With DD-PBE0 on HSE06 geometries, we obtain for Ir on Zr's site in monoclinic ZrO2 (P21/c) (charge +1, spin 1, about C1 symmetry, nucleus: Zr with 7 O at 2.04 to 2.27 Å, 3.21 Å from the atom with the most spin) (remark: hardly checked against measurements for such a metal; the ground state is unsure; the isotropic part lacks core polarization) a ⁹¹Zr dipolar hyperfine term T (A∥ = a_iso + 2T) of -1.46 MHz.
Calculations on the C–Si complex (C_{O}–Si_{Hf}) in HZO (Pc, monoclinic) (polar orthorhombic phase, Hf and Zr in alternate (001) planes, charge +1, spin 1/2, on the O site with 2 Hf and 1 Zr at a mean 2.11 Å, about C1 symmetry, nucleus: Zr with 7 O at 2.09 to 2.26 Å, 3.12 Å from the atom with the most spin) with DD-PBE0 on HSE06 geometries (remark: the isotropic part lacks core polarization) yield a ⁹¹Zr dipolar hyperfine term T (A∥ = a_iso + 2T) of -1.76 MHz.
With PBEsol on HSE06 geometries, we obtain for F on O's site next to a vacancy of Si in ZrSiO4 (I41/amd) (charge 0, spin 1/2, about Cs symmetry, nucleus: Zr with 8 O at 2.14 to 2.20 Å, 2.16 Å from the atom with the most spin) (remark: the isotropic part lacks core polarization) a ⁹¹Zr dipolar hyperfine term T (A∥ = a_iso + 2T) of -0.54 MHz.